Simulation summary

At the r²SCAN level, MgRhZr4 (P4/mmm) shows an unscreened Drude ħω_p of 3.52 eV, a minimum unscreened plasma energy over polarizations of 2.34 eV, a lowest plasmon energy of 11.88 eV, a localized surface plasmon resonance quality factor −ε1/ε2 at 633 nm of 0.16, an absorptance averaged over the solar spectrum in the opaque limit of 39 % and a visible light transmission (VLT) through a 10 nm film of 18 %.
At the r2SCAN+rVV10 level, GeSb2Sn (R-3m) shows an unscreened Drude ħω_p of 9.40 eV, a minimum unscreened plasma energy over polarizations of 9.30 eV, a lowest plasmon energy of 5.22 eV, a localized surface plasmon resonance quality factor −ε1/ε2 at 633 nm of 2.0, an absorptance averaged over the solar spectrum in the opaque limit of 12 % and a visible light transmission (VLT) through a 10 nm film of 14 %.
According to r²SCAN, In2MgNi (Cmcm) has an unscreened Drude ħω_p of 5.50 eV, a minimum unscreened plasma energy over polarizations of 4.45 eV, a lowest plasmon energy of 12.38 eV, an absorptance averaged over the solar spectrum in the opaque limit of 35 %, a visible light transmission (VLT) through a 10 nm film of 16 % and an energy width ΔE of the hyperbolic window of 0.00 eV.
At the r²SCAN level, Hf2Si4W3 (P21/c) shows an unscreened Drude ħω_p of 3.31 eV, a minimum unscreened plasma energy over polarizations of 3.05 eV, a lowest plasmon energy of 21.14 eV, a localized surface plasmon resonance quality factor −ε1/ε2 at 633 nm of 0.07, an absorptance averaged over the solar spectrum in the opaque limit of 42 % and a visible light transmission (VLT) through a 10 nm film of 26 %.
According to r²SCAN, Al2Ga3Sc (Cmmm) has an unscreened Drude ħω_p of 5.62 eV, a minimum unscreened plasma energy over polarizations of 5.22 eV, a lowest plasmon energy of 14.77 eV, a localized surface plasmon resonance quality factor −ε1/ε2 at 633 nm of 0.38, an absorptance averaged over the solar spectrum in the opaque limit of 27 % and a visible light transmission (VLT) through a 10 nm film of 10 %.
According to r²SCAN, Ir3MnTi4 (I4/mmm) has an unscreened Drude ħω_p of 3.80 eV, a minimum unscreened plasma energy over polarizations of 3.48 eV, a lowest plasmon energy of 13.46 eV, an absorptance averaged over the solar spectrum in the opaque limit of 42 %, a visible light transmission (VLT) through a 10 nm film of 11 % and an energy width ΔE of the hyperbolic window of 0.00 eV.
At the r²SCAN level, Rh4TiZn3 (P4/mmm) shows an unscreened Drude ħω_p of 4.55 eV, a minimum unscreened plasma energy over polarizations of 4.44 eV, a lowest plasmon energy of 13.38 eV, an absorptance averaged over the solar spectrum in the opaque limit of 43 %, a visible light transmission (VLT) through a 10 nm film of 18 % and an energy width ΔE of the hyperbolic window of 0.00 eV.
At the r²SCAN level, CaGa2NiRu (I-4m2) shows an unscreened Drude ħω_p of 2.77 eV, a minimum unscreened plasma energy over polarizations of 1.27 eV, a lowest plasmon energy of 14.05 eV, a localized surface plasmon resonance quality factor −ε1/ε2 at 633 nm of 0.27, an absorptance averaged over the solar spectrum in the opaque limit of 43 % and a visible light transmission (VLT) through a 10 nm film of 29 %.
According to r²SCAN, As3La2Ni4Zn (P-4m2) has an unscreened Drude ħω_p of 3.53 eV, a minimum unscreened plasma energy over polarizations of 2.82 eV, a lowest plasmon energy of 14.74 eV, an absorptance averaged over the solar spectrum in the opaque limit of 49 %, a visible light transmission (VLT) through a 10 nm film of 32 % and an energy width ΔE of the hyperbolic window of 0.00 eV.
According to r²SCAN, Au2InTm2 (P4/mbm) has an unscreened Drude ħω_p of 4.24 eV, a minimum unscreened plasma energy over polarizations of 3.18 eV, a localized surface plasmon resonance quality factor −ε1/ε2 at 633 nm of 0.59, an absorptance averaged over the solar spectrum in the opaque limit of 36 %, a visible light transmission (VLT) through a 10 nm film of 36 % and a mean interband ε″ (800–2500 nm) of 40.
According to r²SCAN, CuNbSi2 (P4/nmm) has an unscreened Drude ħω_p of 2.23 eV, a minimum unscreened plasma energy over polarizations of 2.11 eV, a lowest plasmon energy of 20.38 eV, an absorptance averaged over the solar spectrum in the opaque limit of 48 %, a visible light transmission (VLT) through a 10 nm film of 16 % and an energy width ΔE of the hyperbolic window of 0.00 eV.
At the r²SCAN level, AlCa3GaGe2 (Imm2) shows an unscreened Drude ħω_p of 2.66 eV, a minimum unscreened plasma energy over polarizations of 1.07 eV, a lowest plasmon energy of 0.73 eV, an interband transition threshold of 0.75 eV, a spectral width of the transmission window above the plasmon of 0.01 eV and an absorptance averaged over the solar spectrum in the opaque limit of 58 %.
At the r²SCAN level, Pt4Ru5 (I4/mmm) shows an unscreened Drude ħω_p of 5.13 eV, a minimum unscreened plasma energy over polarizations of 4.98 eV, a localized surface plasmon resonance quality factor −ε1/ε2 at 633 nm of 0.81, an absorptance averaged over the solar spectrum in the opaque limit of 20 %, a visible light transmission (VLT) through a 10 nm film of 9 % and an energy width ΔE of the hyperbolic window of 0.00 eV.
At the r²SCAN level, IrMoRh2 (Cmcm) shows an unscreened Drude ħω_p of 5.11 eV, a minimum unscreened plasma energy over polarizations of 4.75 eV, a lowest plasmon energy of 10.43 eV, an absorptance averaged over the solar spectrum in the opaque limit of 33 %, a visible light transmission (VLT) through a 10 nm film of 7 % and an energy width ΔE of the hyperbolic window of 0.00 eV.
According to r²SCAN, FeZn3Zr2 (R-3m) has an unscreened Drude ħω_p of 3.57 eV, a minimum unscreened plasma energy over polarizations of 3.34 eV, a lowest plasmon energy of 15.04 eV, a localized surface plasmon resonance quality factor −ε1/ε2 at 633 nm of 0.24, an absorptance averaged over the solar spectrum in the opaque limit of 42 % and a visible light transmission (VLT) through a 10 nm film of 27 %.
At the r²SCAN level, GeIn2Sr3 (Cmcm) shows an unscreened Drude ħω_p of 2.46 eV, a minimum unscreened plasma energy over polarizations of 0.98 eV, a lowest plasmon energy of 10.90 eV, an absorptance averaged over the solar spectrum in the opaque limit of 53 %, a visible light transmission (VLT) through a 10 nm film of 28 % and an energy width ΔE of the hyperbolic window of 0.54 eV.
According to r²SCAN, Ge2MnRh3 (P63/mmc) has an unscreened Drude ħω_p of 4.86 eV, a minimum unscreened plasma energy over polarizations of 3.19 eV, a lowest plasmon energy of 20.81 eV, a localized surface plasmon resonance quality factor −ε1/ε2 at 633 nm of 0.11, an absorptance averaged over the solar spectrum in the opaque limit of 42 % and a visible light transmission (VLT) through a 10 nm film of 27 %.
According to r²SCAN, As2CaRh2 (P4/nmm) has an unscreened Drude ħω_p of 3.72 eV, a minimum unscreened plasma energy over polarizations of 1.88 eV, a lowest plasmon energy of 12.02 eV, a localized surface plasmon resonance quality factor −ε1/ε2 at 633 nm of 0.51, an absorptance averaged over the solar spectrum in the opaque limit of 42 % and a visible light transmission (VLT) through a 10 nm film of 38 %.
According to r²SCAN, InMg2Y2 (R-3m) has an unscreened Drude ħω_p of 3.61 eV, a minimum unscreened plasma energy over polarizations of 3.47 eV, a lowest plasmon energy of 11.94 eV, a localized surface plasmon resonance quality factor −ε1/ε2 at 633 nm of 0.31, an absorptance averaged over the solar spectrum in the opaque limit of 42 % and a visible light transmission (VLT) through a 10 nm film of 36 %.
At the r²SCAN level, GaPd2Sr2 (Immm) shows an unscreened Drude ħω_p of 3.87 eV, a minimum unscreened plasma energy over polarizations of 1.75 eV, a lowest plasmon energy of 7.14 eV, a localized surface plasmon resonance quality factor −ε1/ε2 at 633 nm of 0.68, an absorptance averaged over the solar spectrum in the opaque limit of 39 % and a visible light transmission (VLT) through a 10 nm film of 45 %.
At the r²SCAN level, La2Cu2Zn (C2/c) shows an unscreened Drude ħω_p of 2.93 eV, a minimum unscreened plasma energy over polarizations of 2.58 eV, a lowest plasmon energy of 11.69 eV, a localized surface plasmon resonance quality factor −ε1/ε2 at 633 nm of 0.71, an absorptance averaged over the solar spectrum in the opaque limit of 33 % and a visible light transmission (VLT) through a 10 nm film of 29 %.
According to r²SCAN, GeHfRh5 (P4/mmm) has an unscreened Drude ħω_p of 4.85 eV, a minimum unscreened plasma energy over polarizations of 4.79 eV, a lowest plasmon energy of 22.06 eV, a localized surface plasmon resonance quality factor −ε1/ε2 at 633 nm of 0.09, an absorptance averaged over the solar spectrum in the opaque limit of 38 % and a visible light transmission (VLT) through a 10 nm film of 22 %.
According to r²SCAN, Y2VCoSi2C (Cm) has an unscreened Drude ħω_p of 1.65 eV, a minimum unscreened plasma energy over polarizations of 1.06 eV, a lowest plasmon energy of 16.58 eV, an absorptance averaged over the solar spectrum in the opaque limit of 50 %, a visible light transmission (VLT) through a 10 nm film of 27 % and an energy width ΔE of the hyperbolic window of 0.00 eV.
According to r²SCAN, Ga2Pt2Rh (P-3m1) has an unscreened Drude ħω_p of 5.27 eV, a minimum unscreened plasma energy over polarizations of 4.70 eV, a lowest plasmon energy of 20.02 eV, a localized surface plasmon resonance quality factor −ε1/ε2 at 633 nm of 0.17, an absorptance averaged over the solar spectrum in the opaque limit of 41 % and a visible light transmission (VLT) through a 10 nm film of 24 %.
According to r²SCAN, AlRu2Zr (Fm-3m) has an unscreened Drude ħω_p of 4.78 eV, a lowest plasmon energy of 15.70 eV, an absorptance averaged over the solar spectrum in the opaque limit of 48 %, a visible light transmission (VLT) through a 10 nm film of 22 % and a mean interband ε″ (800–2500 nm) of 18.
According to r²SCAN, TaNi2 (I4/mmm) has an unscreened Drude ħω_p of 4.26 eV, a minimum unscreened plasma energy over polarizations of 3.84 eV, a lowest plasmon energy of 16.99 eV, an interband transition threshold of 0.35 eV, an absorptance averaged over the solar spectrum in the opaque limit of 49 % and a visible light transmission (VLT) through a 10 nm film of 16 %.
At the r²SCAN level, Ga4RhRu2Sc (R-3m) shows an unscreened Drude ħω_p of 4.61 eV, a minimum unscreened plasma energy over polarizations of 2.60 eV, a lowest plasmon energy of 18.68 eV, an absorptance averaged over the solar spectrum in the opaque limit of 45 %, a visible light transmission (VLT) through a 10 nm film of 22 % and an energy width ΔE of the hyperbolic window of 0.00 eV.
At the r²SCAN level, Sc3Cu2Zn3 (P-62m) shows an unscreened Drude ħω_p of 4.26 eV, a minimum unscreened plasma energy over polarizations of 2.88 eV, a lowest plasmon energy of 13.29 eV, a localized surface plasmon resonance quality factor −ε1/ε2 at 633 nm of 0.38, an absorptance averaged over the solar spectrum in the opaque limit of 36 % and a visible light transmission (VLT) through a 10 nm film of 28 %.
At the r²SCAN level, Mn4P2Sc (P42/mnm) shows an unscreened Drude ħω_p of 2.02 eV, a minimum unscreened plasma energy over polarizations of 1.84 eV, a lowest plasmon energy of 19.51 eV, an absorptance averaged over the solar spectrum in the opaque limit of 47 %, a visible light transmission (VLT) through a 10 nm film of 23 % and an energy width ΔE of the hyperbolic window of 0.00 eV.
According to r²SCAN, Hf2N6Sc3Y (C2/m) has an unscreened Drude ħω_p of 5.52 eV, a minimum unscreened plasma energy over polarizations of 5.32 eV, a lowest plasmon energy of 2.08 eV, a spectral width of the transmission window above the plasmon of 0.80 eV, a localized surface plasmon resonance quality factor −ε1/ε2 at 633 nm of 1.9 and an absorptance averaged over the solar spectrum in the opaque limit of 39 %.
According to r²SCAN, Hf4Ru3Rh (I4/mmm) has an unscreened Drude ħω_p of 4.24 eV, a minimum unscreened plasma energy over polarizations of 3.78 eV, a lowest plasmon energy of 12.59 eV, an absorptance averaged over the solar spectrum in the opaque limit of 46 %, a visible light transmission (VLT) through a 10 nm film of 29 % and an energy width ΔE of the hyperbolic window of 0.00 eV.
At the r²SCAN level, YNiGa4 (Cmcm) shows an unscreened Drude ħω_p of 4.79 eV, a minimum unscreened plasma energy over polarizations of 3.64 eV, a lowest plasmon energy of 14.58 eV, a localized surface plasmon resonance quality factor −ε1/ε2 at 633 nm of 0.13, an absorptance averaged over the solar spectrum in the opaque limit of 35 % and a visible light transmission (VLT) through a 10 nm film of 17 %.